Simulation summary

crystal  space group  system  method  remark  E_surf [J m-2]
Mo3Zn2N  P4132  (221) surface  r²SCAN+rVV10  -  2.5
Mg8Hg3OsS12  P1, triclinic  (0 2 -1) face  DFT (r2SCAN)  perhaps lowered by a distortion  0.5
BaLa2Ta2N6  I4/mmm  (103) surface  DFT (r2SCAN)  -  1.0
Ca2Zn2P3  C2/m  (001) surface  DFT (r2SCAN)  -  0.9
La3CoGe3  C2/m, monoclinic  (1 0 -1) face, nonmagnetic calculation  DFT (PBEsol)  -  1.0
V3Co  Pm-3n, cubic  (2 2 1) face, nonmagnetic calculation  DFT (r2SCAN)  -  3.4
La2Al2Sn  P4/mbm, tetragonal  (3 0 1) face  DFT (r2SCAN)  -  0.9
delta-yttrium(III) sulfide  -  (1 0 3) face  DFT (r2SCAN)  -  0.6
half-Heusler CePtBi  -  (1 0 0) face  DFT (r2SCAN)  -  0.9
CaSc2Au3  P4/mmm, tetragonal  (1 1 1) face  DFT (r2SCAN)  -  1.1
Cs24SrPr7O24  Cm, monoclinic  (3 1 -2) face  DFT (r2SCAN)  -  0.2
Rb4AuO4  I4/m  (312) surface  DFT (r2SCAN)  -  0.4
Pr3Cu4Sn4  Immm  (114) surface  DFT (r2SCAN)  -  1.0
Hg8Cd3WTe12  P1  (100) surface  r²SCAN+rVV10  -  0.3
Zr3TaSi2  Fmm2  (110) surface  DFT (r2SCAN)  -  2.3
Hf3ZrC2  R-3m, rhombohedral  (01-12) face  DFT (r2SCAN)  -  1.9
NiMo17N36  R3m, rhombohedral  (01-12) face  DFT (r2SCAN)  -  2.5
GeSbTe2Se  Cmc21, orthorhombic  (0 2 1) face  r²SCAN+rVV10  -  0.3
Nb4Ru  R-3m, rhombohedral  (12-35) face  DFT (r2SCAN)  -  2.7
PdTi15S32  R3m, rhombohedral  (10-14) face  DFT (r2SCAN)  -  0.6
V6MnGa  R-3m  (11-23) surface  DFT (r2SCAN)  -  2.5
CsK(ClO4)2  R-3m, rhombohedral  (01-18) face  DFT (r2SCAN)  -  0.2
SrGd2BeO5  Pna21, orthorhombic  (1 1 1) face  DFT (r2SCAN)  -  1.3
C15 CsBi2  -  (1 1 1) face  r²SCAN+rVV10  -  0.3
Ti2NbSi  P42/n, tetragonal  (1 0 0) face  DFT (r2SCAN)  -  2.4
Mn2CoB2  Cmmm, orthorhombic  (0 1 0) face  DFT (r2SCAN)  -  2.8
La16ReO16Se3S8  Cm, monoclinic  (1 0 0) face  DFT (r2SCAN)  -  0.6
HfZr4O  C2/c, monoclinic  (4 0 -1) face  r²SCAN+rVV10  -  2.2
Ti3NiZn2  P-3m1  (10-11) surface  r²SCAN+rVV10  -  2.2
Mg3MoN4  Pmn21  (230) surface  r²SCAN+rVV10  -  1.5
LaCo2Ga5  Immm  (101) surface  DFT (r2SCAN)  -  1.3
CrGa2  I4/mmm, tetragonal  (0 0 1) face  DFT (r2SCAN)  -  1.0